Simulation summary

CaP6N12H4 (Cmce) by r2SCAN meta-GGA → K/G 1.40, longitudinal sound velocity 8.53 km s⁻¹, transverse acoustic velocity 5.16 km s⁻¹, average speed of sound 5.70 km s⁻¹, Debye temperature TD 781 K, minimum phonon thermal conductivity 2.2 W/m·K
HfNbMo2 (P4/mmm) by r2SCAN meta-GGA → N_5d(EF) of Hf in states/(eV·Hf atom) 0.78, N_4d(EF) of Nb in states/(eV·Nb atom) 0.64, N_4d(EF) of Mo in states/(eV·Mo atom) 1.24